First-principles data

HfSe2 [R-3m] by rVV10 → lowest zone-centre optic mode frequency (negative when imaginary) 83.50 cm-1
BaLa2Hg3 [P4/mmm] by PET-OMAD-S (machine-learned potential) → lowest zone-centre optic mode frequency (negative when imaginary) 36.17 cm-1
Ge5C3 [Cm] by DFT (PBEsol) → lowest zone-centre optic mode frequency (negative when imaginary) 77.23 cm-1
Al4GeSnO10 [Amm2] by DFT (PBEsol) → lowest zone-centre optic mode frequency (negative when imaginary) 135.3 cm-1, orientationally averaged electronic relative permittivity εr,∞ 3.499, direction-averaged n(0) 1.871